r2SCAN+rVV10 predicts that amorphous Hf59Ta20Si11Al10 oxide (remark: a learned potential made the glass) has a density of 7.786 g/cm³, a Young's modulus of 127 GPa, a mean coordination of the cations of 5.77, a mean bond length of 2.019 Å and a formation energy of -3.43 eV/atom.